PBEsol on rescaled r2SCAN geometries run on Mo3Al (space group Pm-3n), free-standing 0.79 nm diameter [100] nanowire, 16 atoms per repeat, as Al4Mo12 finished: density of states at the Fermi level = 1.07 states/(eV atom)
r2SCAN run on Rh (space group Fm-3m), free-standing 0.67 nm thick (110) film, 5 atomic layers, with 9.8 N atoms/nm² adsorbed in an ordered layer on the top face (remark: magnetic here, unlike the bulk, perhaps spuriously; functionals differ widely on its moments) finished: N(E_F) per atom of the conductor = 1.38 states/(eV atom)